| Crystal | Space group | System | Method | Remark | Result | measured |
|---|---|---|---|---|---|---|
| BiLiMg(110) surface | F-43m, #216 | 11.4 Å slab | DFT-PBEsol | - | work function φ 3.3 eV | - |
| Al₉NbTaTi | Cm, #8 | - | DFT (r2SCAN) | - | formation enthalpy -0.4 eV atom⁻¹ | - |
| MoWSe₄ | P-3m1, #164 | Bi on the Se site (site 2 of 4), 1 of 24 replaced | vdW-DF-cx | doubtful | total spin magnetic moment of the cell 0.499 μ_B; largest on-site spin moment 0.118 μ_B | - |
| W4Re | R-3m | - | DFT-PBEsol | - | cell volume per atom 15 Å³ per atom | - |
| Ga₂In₂SbP₃ | Fmm2, #42 | - | PET-MAD-S 1.6 (machine-learned potential) | - | formation enthalpy -0.3 eV atom⁻¹ | - |
| tetragonal FeTe | P4/nmm, #129 | - | SevenNet-l3i5 (machine-learned potential) | doubtful: it includes the strain energy of another functional's geometry | formation enthalpy -0.1 eV atom⁻¹ | - |
| WHfN₂ | P-6m2, #187 | neutral N-site vacancy (next to 2 Hf and 3 W), relative to the pure elements, supercell of 32 atoms | SevenNet-0 (machine-learned potential) | - | E_form 0.8 eV | - |
| B1 PbS(001) surface | - | 18.0 Å slab | hybrid DFT (HSE06) | - | conduction band minimum below the vacuum level 3.2 eV | PbS (Fm-3m): electron affinity = 4.6 eV (300 K) |
| MoTaN₂(10-10) surface | P-3m1, #164 | 5.0 Å slab | optB88-vdW | doubtful: it includes the strain energy of another functional's geometry | specific surface energy 2.2 J/m² | - |
| K2PtCl6-type WRb₂Cl₆ | - | neutral Rb self-interstitial, relative to the pure elements, supercell of 36 atoms | DFT-PBEsol | - | E_form 0.2 eV | - |
| pyrochlore Mn₂Y₂O₇ | - | - | DFT-PBEsol | - | largest on-site spin moment 2.453 μ_B | - |
| Mo₂TaTi(010) surface | Imm2, #44 | 8.9 Å slab | DFT-PBEsol | - | mean distance to the closest neighbouring atom 2.625 angstrom; separation of the film's two opposite outermost atomic planes 6.559 angstrom; closest atom–atom distance 2.571 angstrom | - |
| VInNa₄O₆ | Cm, #8 | - | PBE+U | - | CBM effective mass 0.87 m0 | - |
| IrLaGe₃ | I4mm, #107 | Ga on the Ge site (4-fold site), dopant: Ga, 6.67% | DFT-PBE | - | DOS near EF (about ±0.4 eV) 0.326 states/eV per atom | - |
| Al₂SeS | R3m, #160 | 2D form, 3 layers thick | CHGNet 0.3.0+D3(BJ) (machine-learned potential) | - | cleavage energy 0.6 J/m² | - |
| SnSSe | P-3m1, #164 | neutral Se on the S site, 24 atoms/cell | PBE+D3(BJ) | - | average outward displacement of the defect's nearest neighbors 0.021 angstrom; greatest distance moved by any host atom 0.034 angstrom | - |